1. ZnAl2SnN4 in Cm: HSE formation energy per atom -0.68 eV per atom
2. HfPdNi2Si4 in Pm: r²SCAN (remark: doubtful: it includes the strain energy of another functional's geometry) formation energy per atom -0.42 eV per atom
3. C8H24Cl2AgN4O8 in P-1: PBEsol+D3(BJ) (remark: doubtful: it includes the strain energy of another functional's geometry) formation energy per atom -0.24 eV per atom
4. SrPbGe2O6 in Fm-3m: LDA formation energy per atom -2.26 eV per atom
5. monoclinic BiInTlLaSe4 in P2/m: RPA@r²SCAN formation energy per atom -0.97 eV per atom
6. monoclinic Ta-Mo-W-Al compound TaMo2W3Al2 in C2: LDA (remark: doubtful: it includes the strain energy of another functional's geometry) formation energy per atom -0.16 eV per atom
7. trigonal Ni-Rh-Al compound NiRhAl4 in P3m1: MS-B86bl formation energy per atom -0.41 eV per atom
8. orthorhombic Fe-Ir compound Fe3Ir in Immm: r²SCAN formation energy per atom -0.16 eV per atom
9. monoclinic BiAsSe3 in P21/m: HSE (remark: doubtful: it includes the strain energy of another functional's geometry) formation energy per atom -0.19 eV per atom
10. tetragonal Ti-Co-Au compound Ti4CoAu in P4/mmm: GGA-PBEsol formation energy per atom -0.35 eV per atom
11. orthorhombic lanthanum zirconium silicide LaZr2Si in Cmcm: HSE formation energy per atom -0.47 eV per atom
12. Mn2Co4SiGe in P4/mmm: optB88-vdW (remark: doubtful: it includes the strain energy of another functional's geometry) formation energy per atom -0.29 eV per atom
13. monoclinic AgNaBeSiSe4 in C2: GGA-PBEsol formation energy per atom -0.53 eV per atom
14. tetragonal Lu-Sc-Al compound Lu4ScAl5 in P4/mmm: MS-B86bl (remark: doubtful: it includes the strain energy of another functional's geometry) formation energy per atom -0.39 eV per atom
15. monoclinic GeSi5 in P2/c: TPSS (remark: doubtful: it includes the strain energy of another functional's geometry) formation energy per atom 0.01 eV per atom
16. triclinic C5H9F4Hg2NO2 in P1: r²SCAN+D3(BJ) formation energy per atom -0.71 eV per atom